Calculated properties

* trigonal tellurium (space group P3<sub>1</sub>21, No. 152), interstitial sodium (Na<sub>i</sub>), under the most favourable growth conditions for the dopant, Δμ_Na = -1.86 eV relative to the elemental phase: r2SCAN+rVV10 with HSE06 band edges (remark: an unsure finite-size correction; a lower state may be missing; not checked against measurements) defect formation energy of the +1 charge state for E<sub>F</sub> at the valence band edge 0.82 eV, defect formation enthalpy with the Fermi energy at midgap 1.13 eV
* HfZrO4 (space group Cmmm), Fe on Hf's site, in the growth that favours it most, with chemical potentials relative to the elements of -2.59 eV for Fe and -9.21 eV for Hf: r2SCAN with HSE06 band edges (remark: the host itself is unstable; the chemical potentials are unsure; the defect may not keep this charge in a larger cell; not checked against measurements) defect formation energy of the +2 charge state for E<sub>F</sub> at the valence band edge 0.82 eV
* cubic strontium titanate, interstitial zinc (Zn<sub>i</sub>), under the most favourable growth conditions for the dopant, Δμ_Zn = 0 eV relative to the elemental phase: r2SCAN with HSE06 band edges (remark: a lower state may be missing; not checked against measurements) defect formation energy of the +2 charge state for E<sub>F</sub> at the valence band edge -1.41 eV, defect formation enthalpy with the Fermi energy at midgap 1.92 eV
* tetragonal zirconium silicate (space group I4<sub>1</sub>/amd, No. 141), interstitial tungsten (W<sub>i</sub>), under the most favourable growth conditions for the dopant, Δμ_W = 0 eV relative to the elemental phase: r2SCAN with HSE06 band edges (remark: a lower state may be missing; not checked against measurements) defect formation energy of the +2 charge state for E<sub>F</sub> at the valence band edge -0.36 eV, defect formation energy of the +1 charge state for E<sub>F</sub> at the valence band edge 3.73 eV, defect formation energy of the 0 charge state for E<sub>F</sub> at the valence band edge 8.72 eV, defect formation energy of the -1 charge state for E<sub>F</sub> at the valence band edge 13.96 eV, defect formation energy of the -2 charge state for E<sub>F</sub> at the valence band edge 19.24 eV, defect formation energy of the -3 charge state for E<sub>F</sub> at the valence band edge 25.50 eV
* sinoite (disilicon dinitride oxide), platinum replacing silicon (PtSi), chemical potentials referenced to the elemental phases: HSE (remark: a hybrid suits this metal reservoir poorly; not checked against measurements) defect formation energy of the -3 charge state for E<sub>F</sub> at the valence band edge 20.45 eV, defect formation energy of the -4 charge state for E<sub>F</sub> at the valence band edge 26.05 eV
* wurtzite beryllium oxide (space group P6<sub>3</sub>mc, No. 186), carbon replacing oxygen (CO), under the most favourable growth conditions for the dopant, Δμ_C = 0 eV and Δμ_O = -5.53 eV relative to the elemental phases: r2SCAN with HSE06 band edges (remark: not checked against measurements) defect formation energy of the +1 charge state for E<sub>F</sub> at the valence band edge 2.14 eV, defect formation energy of the 0 charge state for E<sub>F</sub> at the valence band edge 5.26 eV, defect formation energy of the -1 charge state for E<sub>F</sub> at the valence band edge 9.63 eV, defect formation energy of the -2 charge state for E<sub>F</sub> at the valence band edge 14.78 eV, defect formation enthalpy with the Fermi energy at midgap 4.84 eV
* ceria (CeO<sub>2</sub>), scandium replacing cerium (ScCe), under the most favourable growth conditions for the dopant, Δμ_Sc = -8.01 eV and Δμ_Ce = -8.97 eV relative to the elemental phases: r2SCAN with HSE06 band edges (remark: not checked against measurements) defect formation energy of the +2 charge state for E<sub>F</sub> at the valence band edge -0.03 eV, defect formation energy of the +1 charge state for E<sub>F</sub> at the valence band edge 0.89 eV, defect formation energy of the 0 charge state for E<sub>F</sub> at the valence band edge 2.64 eV, defect formation energy of the -1 charge state for E<sub>F</sub> at the valence band edge 3.32 eV, defect formation enthalpy with the Fermi energy at midgap 1.50 eV
* hafnon (hafnium silicate), carbon replacing oxygen (CO), under the most favourable growth conditions for the dopant, Δμ_C = 0 eV and Δμ_O = -4.36 eV relative to the elemental phases: r2SCAN with HSE06 band edges (remark: an unsure finite-size correction; not checked against measurements) defect formation energy of the +6 charge state for E<sub>F</sub> at the valence band edge -8.20 eV, defect formation energy of the +4 charge state for E<sub>F</sub> at the valence band edge -5.92 eV
* ZrO2 (space group Pca21), In on Zr's site, in the growth that favours it most, with chemical potentials relative to the elements of -2.98 eV for In and -8.99 eV for Zr: r2SCAN with HSE06 band edges (remark: not checked against measurements) defect formation energy of the +1 charge state for E<sub>F</sub> at the valence band edge 1.32 eV, defect formation energy of the -1 charge state for E<sub>F</sub> at the valence band edge 2.83 eV, defect formation enthalpy with the Fermi energy at midgap 0.08 eV
* ScAl7N8 (space group Cm), interstitial Fe, an ordered alloy, with the pure elements as reservoirs: HSE (remark: a lower state may be missing; a hybrid suits this metal reservoir poorly; not checked against measurements) defect formation energy of the -1 charge state for E<sub>F</sub> at the valence band edge 10.54 eV
* zincblende Ge0.5Si0.5 (space group F-43m), substitutional Er impurity at the Ge site, μ_Er = 0 eV and μ_Ge = 0 eV, referenced to the elements: r2SCAN with HSE06 band edges (remark: not converged with the cell's size; the guest's 4f shell is frozen; not checked against measurements) defect formation energy of the +1 charge state for E<sub>F</sub> at the valence band edge 2.20 eV, defect formation energy of the 0 charge state for E<sub>F</sub> at the valence band edge 2.42 eV
* InAl7N8 (space group Cm), Ag on In's site, an ordered alloy, with chemical potentials relative to the elements of -0.19 eV for Ag and 0 eV for In: r2SCAN with HSE06 band edges (remark: not checked against measurements) defect formation energy of the +2 charge state for E<sub>F</sub> at the valence band edge 3.83 eV, defect formation energy of the +1 charge state for E<sub>F</sub> at the valence band edge 3.52 eV, defect formation energy of the 0 charge state for E<sub>F</sub> at the valence band edge 4.83 eV, defect formation energy of the -2 charge state for E<sub>F</sub> at the valence band edge 9.49 eV
* cubic indium oxide, interstitial silver (Ag<sub>i</sub>), under the most favourable growth conditions for the dopant, Δμ_Ag = 0 eV relative to the elemental phase: r2SCAN with HSE06 band edges (remark: a lower state may be missing; an unsure finite-size correction; not checked against measurements) defect formation energy of the +3 charge state for E<sub>F</sub> at the valence band edge -0.47 eV
* zinc-blende GaSb (space group F-43m), Ta on Ga's site, in the growth that favours it most, with chemical potentials relative to the elements of -0.41 eV for Ta and -0.32 eV for Ga: r2SCAN+rVV10 with HSE06 band edges (remark: an unsure finite-size correction; the defect may not keep this charge in a larger cell; not checked against measurements) defect formation energy of the +2 charge state for E<sub>F</sub> at the valence band edge 3.01 eV, defect formation energy of the -3 charge state for E<sub>F</sub> at the valence band edge 6.32 eV
* alpha-gallium oxide, sodium replacing gallium (NaGa), under the most favourable growth conditions for the dopant, Δμ_Na = -2.51 eV and Δμ_Ga = -3.53 eV relative to the elemental phases: r2SCAN with HSE06 band edges + a polaron self-interaction correction (remark: not checked against measurements) defect formation energy of the -1 charge state for E<sub>F</sub> at the valence band edge 5.57 eV
* 4H-silicon carbide, barium replacing carbon (BaC), site 2b, first shell 4 × Si at 1.88 Å on average, in the dopant's best-case growth limit, with Ba at -0.74 eV and C at -0.28 eV versus their elemental reference phases: r2SCAN with HSE06 band edges (remark: not converged with the cell's size; not checked against measurements) defect formation energy of the +2 charge state for E<sub>F</sub> at the valence band edge 9.58 eV, defect formation energy of the +1 charge state for E<sub>F</sub> at the valence band edge 11.53 eV, defect formation energy of the 0 charge state for E<sub>F</sub> at the valence band edge 13.64 eV, defect formation energy of the -1 charge state for E<sub>F</sub> at the valence band edge 16.09 eV, defect formation energy of the -2 charge state for E<sub>F</sub> at the valence band edge 18.82 eV, defect formation enthalpy with the Fermi energy at midgap 12.72 eV